{"formula": "rutile FeF2", "lab value": "density = 4.28 g/cm³ (rutile), cohesive energy = 4.29 eV per atom (heats of formation)", "xc": "DFT-r2SCAN", "mass density [g/cm^3]": 4.33, "formation energy ΔEcp relative to the most competing phases [meV atom⁻¹]": -39, "atomization energy per atom [eV/atom]": 4.51}
{"formula": "Pb2ZnF6", "sg": "P42/ncm, no. 138", "xc": "DFT-r2SCAN", "mass density [g/cm^3]": 7.76, "atomization energy per atom [eV/atom]": 3.95}
{"formula": "PtS", "sg": "P42/mmc", "lab value": "density = 10.25 g/cm³, cohesive energy = 4.83 eV per atom", "xc": "r²SCAN+rVV10", "mass density [g/cm^3]": 10.22, "formation energy ΔEcp relative to the most competing phases [meV atom⁻¹]": -101, "atomization energy per atom [eV/atom]": 5.12}
{"formula": "NiCuP", "sg": "F-43m", "xc": "DFT-r2SCAN", "mass density [g/cm^3]": 6.77, "formation energy ΔEcp relative to the most competing phases [meV atom⁻¹]": 52, "atomization energy per atom [eV/atom]": 4.25, "DOS at the Fermi level [per eV per atom]": 0.55}
{"formula": "RaSrSn2O6", "sg": "Fm-3m", "xc": "DFT-r2SCAN", "mass density [g/cm^3]": 7.66, "formation energy ΔEcp relative to the most competing phases [meV atom⁻¹]": 30, "atomization energy per atom [eV/atom]": 5.08}
{"formula": "RhIn2", "sg": "Fddd", "xc": "DFT-r2SCAN", "mass density [g/cm^3]": 9.30, "formation energy ΔEcp relative to the most competing phases [meV atom⁻¹]": 16, "atomization energy per atom [eV/atom]": 3.83, "DOS at the Fermi level [per eV per atom]": 0.48}
{"formula": "Na2Ti3O7", "sg": "P21/m, no. 11", "lab value": "density = 3.425 g/cm³ (298 K)", "xc": "DFT-r2SCAN", "mass density [g/cm^3]": 3.46, "formation energy ΔEcp relative to the most competing phases [meV atom⁻¹]": 8, "atomization energy per atom [eV/atom]": 6.03}
{"formula": "Na2ZrO3", "sg": "C2/m, no. 12", "lab value": "Na2ZrO3 (hexagonal): density = 4 g/cm³", "xc": "r²SCAN+rVV10", "mass density [g/cm^3]": 4.18, "formation energy ΔEcp relative to the most competing phases [meV atom⁻¹]": -173, "atomization energy per atom [eV/atom]": 5.65}
{"formula": "Sr3GeO5", "sg": "P4/ncc, no. 130", "xc": "DFT-r2SCAN", "mass density [g/cm^3]": 4.96, "formation energy ΔEcp relative to the most competing phases [meV atom⁻¹]": 6, "atomization energy per atom [eV/atom]": 5.40}
{"formula": "LuOBr", "sg": "P4/nmm, no. 129", "xc": "r²SCAN+rVV10", "mass density [g/cm^3]": 7.74, "atomization energy per atom [eV/atom]": 6.15}
{"formula": "LiYO2", "sg": "Pnma, no. 62", "lab value": "LiYO2 (phase not stated): density = 4.12 g/cm³", "xc": "DFT-r2SCAN", "mass density [g/cm^3]": 4.28, "formation energy ΔEcp relative to the most competing phases [meV atom⁻¹]": -12, "atomization energy per atom [eV/atom]": 6.01}
{"formula": "InAlTeO6", "sg": "P312, no. 149", "xc": "DFT (LDA)", "mass density [g/cm^3]": 6.25}
{"formula": "KPt", "sg": "P63/mmc", "xc": "DFT-PBE", "mass density [g/cm^3]": 6.03, "atomization energy per atom [eV/atom]": 3.22, "DOS at the Fermi level [per eV per atom]": 0.50}
{"formula": "Tl3GaS3", "sg": "P-1", "case": "no spin", "xc": "optB86b-vdW", "mass density [g/cm^3]": 7.01}
{"formula": "ThB2", "sg": "P6/mmm, no. 191", "xc": "DFT-PBE", "mass density [g/cm^3]": 10.38, "atomization energy per atom [eV/atom]": 6.72, "DOS at the Fermi level [per eV per atom]": 0.28}
{"formula": "1H-CaAlSi", "sg": "P-6m2, no. 187", "xc": "DFT-PBE", "mass density [g/cm^3]": 2.36, "formation energy ΔEcp relative to the most competing phases [meV atom⁻¹]": 2, "atomization energy per atom [eV/atom]": 3.69, "DOS at the Fermi level [per eV per atom]": 0.35}
{"formula": "CuFeInO4", "sg": "Cm, no. 8", "xc": "r²SCAN+U", "mass density [g/cm^3]": 6.04, "formation energy ΔEcp relative to the most competing phases [meV atom⁻¹]": 86}
{"formula": "K2ZnSi2O6", "sg": "C2221, no. 20", "xc": "DFT (LDA)", "mass density [g/cm^3]": 3.31}
{"formula": "CaMnCuP2", "sg": "P3m1, no. 156", "xc": "r²SCAN+rVV10", "mass density [g/cm^3]": 4.09, "formation energy ΔEcp relative to the most competing phases [meV atom⁻¹]": 37, "atomization energy per atom [eV/atom]": 4.18, "DOS at the Fermi level [per eV per atom]": 0.44}
{"formula": "KMgCl3", "sg": "Pnma", "lab value": "density = 2.34 g/cm³ (orthorhombic perovskite, single crystal, direct density measurement)", "xc": "r²SCAN+rVV10", "mass density [g/cm^3]": 2.39, "formation energy ΔEcp relative to the most competing phases [meV atom⁻¹]": 10, "atomization energy per atom [eV/atom]": 3.62}
{"formula": "Mg5Cu3Sb5", "sg": "I-4m2, no. 119", "xc": "DFT-r2SCAN", "mass density [g/cm^3]": 5.39, "formation energy ΔEcp relative to the most competing phases [meV atom⁻¹]": 42, "atomization energy per atom [eV/atom]": 2.85, "DOS at the Fermi level [per eV per atom]": 0.25}
{"formula": "Mg6Rh4Pt2Al", "sg": "I4/mmm", "xc": "DFT-r2SCAN", "mass density [g/cm^3]": 8.23, "formation energy ΔEcp relative to the most competing phases [meV atom⁻¹]": 22, "atomization energy per atom [eV/atom]": 4.34, "DOS at the Fermi level [per eV per atom]": 0.25}
{"formula": "Mg2Pt2GeSi", "sg": "P21/m, no. 11", "xc": "DFT (LDA)", "mass density [g/cm^3]": 9.34, "DOS at the Fermi level [per eV per atom]": 0.30}
{"formula": "K2PbCl6", "sg": "P-31m, no. 162", "xc": "r²SCAN+rVV10", "mass density [g/cm^3]": 2.75, "atomization energy per atom [eV/atom]": 2.95}